Calculated properties

Crystal & System & Functional & Remark & Infrared intensity (per cell, field normal to the surface) [km/mol] \\
\hline
(2×1)-reconstructed Si(100) surface with each dimer capped by one OH and one H and all OH on the same side of the row & band of the rock of CH3 bonded to C (mixed with the rock of CH3 bonded to N; C-C stretch of CH3 bonded to C; the highest in wavenumber of 3 such; 4 modes per cell) at the reacting site after the step O-H* + Hf(NEtMe)4 → O-Hf(NEtMe)3* + HNEtMe, 1.2 nm² per periodic cell & r2SCAN+rVV10 & not checked against measurements; this method's intensities are noisy on Si and Ge, and weak ones by twofold or more; the product may have lower forms & 11 \\